First-principles data

Ag(111) with 0.9 Cl per nm² on its terrace, etch step *Ag + *Cl → AgCl(g) (the Ag is an adatom, and takes Cl from the terrace), 1.15 nm² cell | transition-state theory on RPBE//r²SCAN+rVV10 (remark: not checked against measurements; the products lie above the transition state; the saddle may be that of another motion) | log10[k(25 °C)/s⁻¹] for crossing the barrier 11.5 | log10[k(250 °C)/s⁻¹] for crossing the barrier 11.8 | log10[k(600 °C)/s⁻¹] for crossing the barrier 12.0
gaseous SnFCl2, name: dichlorofluorotin | ωB97M-V//ωB97X-D3(BJ) | proportion of Cl 3p character in the extra electron's orbital in the optimised anion structure 35 % | proportion of Sn 5s character in the extra electron's orbital in the optimised anion structure 34 % | proportion of Sn 5p character in the extra electron's orbital in the optimised anion structure 21 % | proportion of F 2p character in the extra electron's orbital in the optimised anion structure 7 % | RMS radius of the excess-electron orbital in the relaxed anion 2.1 angstrom
InAl7N8 in Cm, W_{i} center, alloy with an ordered atomic arrangement | HSE06 | shortest W–N bond length, q = +6 1.81 angstrom | shortest W–N bond length, q = +5 1.81 angstrom | shortest W–N bond length, q = +4 1.81 angstrom | shortest W–N bond length, q = +3 2.10 angstrom | shortest W–N bond length, q = +2 2.11 angstrom | shortest W–N bond length, q = +1 2.24 angstrom
low-cristobalite SiO2 (101) facet terminated by single silanols at 4.9/nm², adsorbed product of the step O-Hf(MeCp)2(OMe)* + H2O → O-Hf(MeCp)2(OH)* + MeOH (earlier: Hf(MeCp)2Me(OMe) binds at O-H and loses Me as CH4), coverage = 0.61/nm2 | r²SCAN on r²SCAN+rVV10 geometries (remark: the product may have lower forms) | ΔE_vac relative to the adsorbate-free surface -0.95 eV
Ti(OMe)4 adsorbed on bare Rh(111), coverage 1.01 per nm², intact | vdW-DF2 | min. d(Ti–Rh), adsorbate Ti to surface Rh 2.48 angstrom
gas-phase reaction Fe(CO)4(NCMe) → Fe(CO)3(NCMe) + CO, NCMe: acetonitrile | a collision-limit estimate on CCSD(T)//PBE0-D3(BJ) (remark: not checked against measurements; a ground state's spin is unsure; a large T1 diagnostic) | log10 of the upper-bound first-order rate constant (s⁻¹) in the high-pressure limit at 200 °C 5.0 | log10 of the upper-bound first-order rate constant (s⁻¹) in the high-pressure limit at 300 °C 7.6 | log10 of the upper-bound first-order rate constant (s⁻¹) in the high-pressure limit at 400 °C 9.4
the gas-phase reaction In(NEt2) → In(NHEt) + C2H4 | ωB97M-V//PBE0-D3(BJ) (remark: not checked against measurements) | ΔH(298 K) of reaction 81.3 kJ/mol | reaction Gibbs free energy at 298 K and 1 bar 30 kJ/mol | reaction Gibbs free energy at 500 K and 1 bar -5 kJ/mol | reaction Gibbs free energy at 700 K and 1 bar -40 kJ/mol
2-atom iron nucleus on the clean monoclinic HfO2(-111) surface, lowest-energy geometry found, no chemical reaction with the support | r²SCAN+rVV10 (remark: this method missed its lab check) | energy per atom relative to the bulk metal 2.31 eV | mean adsorption energy per atom relative to free atoms (positive = exothermic) 2.57 eV
breakup of surface-bound SiF3N(CH3)2 into surface-bound SiF2N(CH3)2 and F fragments on (021)-oriented, Si-terminated C49 TiSi2 (crystal axes chosen so that a < c < b) | r²SCAN+rVV10//rev-vdW-DF2 (remark: not checked against measurements) | surface reaction energy ΔE, each adsorbate in its own cell -0.38 eV
SiClF_ads → SiF_ads + Cl_ads on silicon-terminated Mo5Si3(110) | rev-vdW-DF2 | stretched Si-Cl bond length in the TS geometry (bond breaking) 2.87 angstrom | transition-state imaginary-mode wavenumber with immobile slab atoms, sign dropped 133 cm^-1 | transition-state net Bader charge of the adsorbate -0.60 e | zero-point energy correction to the forward activation energy -0.02 eV
RhCl* + H* → Rh* + HCl* over the Al/Rh-terminated RhAl (110) surface | optB88-vdW//rev-vdW-DF2 (remark: the same calculation in rev-vdW-DF2 missed its lab check) | activation energy relative to the separately adsorbed reactants 1.43 eV
RuCl4* + H* -> RuCl3* + HCl* on Ru (0001) | harmonic transition-state theory on RPBE//rev-vdW-DF2 (remark: probably too high; only an estimate, as no saddle converged) | log10 of the forward rate constant in site⁻¹ s⁻¹ at 200 °C and unit coverages -2.1 | log10 of the forward rate constant in site⁻¹ s⁻¹ at 300 °C and unit coverages 1.2 | log10 of the forward rate constant in site⁻¹ s⁻¹ at 400 °C and unit coverages 3.5
Rh_2 cluster on the bare CoSi2(111) surface, Si-Co-Si trilayer termination, lowest-energy configuration found, surface reaction allowed | RPBE (remark: the same calculation in r2SCAN+rVV10 missed its lab check; it reacts with the surface, and a lower structure may well be missing) | binding energy per atom relative to isolated adatoms (positive = bound) -0.56 eV | energy per atom relative to the bulk metal -0.30 eV | mean adsorption energy per atom relative to free atoms (positive = exothermic) 5.29 eV
hydrogenated amorphous carbon (a-C:H, 36 at.% H, C96H54 cell), one CO molecule, static, min.-energy site, 1 cell, d(center–nearest atom) = 2.9 Å in pristine glass, min. contact d(C···H) = 2.68 Å | r²SCAN+rVV10 (remark: the glass is a bond-switching model; for the intact gas, which may also react with the glass) | highest harmonic normal-mode frequency of the gas species with the glass network fixed 2160 cm^-1 | ω_harm of the guest (2nd highest mode, fixed host) 100 cm^-1 | rigid-host harmonic frequency ω of guest mode 3 (in descending order of frequency) 90 cm^-1 | 4th highest harmonic frequency from the guest-only partial Hessian 60 cm^-1 | 5th highest harmonic frequency from the guest-only partial Hessian 50 cm^-1 | 6th highest harmonic frequency from the guest-only partial Hessian 40 cm^-1
one Ir atom on free-standing monolayer h-BN with a four-atom hole (one N and its three neighbours) whose 6 rim atoms each carry one H | rev-vdW-DF2 on r²SCAN+rVV10 geometries (remark: not checked against measurements) | out-of-plane migration barrier through the layer from the landing site 0.78 eV
dangling bond on a silicon atom with two Si and one O nearest neighbors, in the vicinity of the interface of the Si(001)/SiO2/HfO2 stack, 0.6 Å into the Si from interface 1, the upper (001) face of Si against SiO2, total charge 0, reaction: Si-H + HF → Si-F + H2 | HISS + transition-state theory with a kT/h prefactor (remark: one path at one site in one model; not checked against measurements) | log10 of the ZPE-corrected forward rate constant in s⁻¹ at 125 °C 3.2 | log10 of the ZPE-corrected forward rate constant in s⁻¹ at 400 °C 7.4 | log10 of the ZPE-corrected reverse rate constant in s⁻¹ at 125 °C -22.9 | log10 of the ZPE-corrected reverse rate constant in s⁻¹ at 400 °C -8.0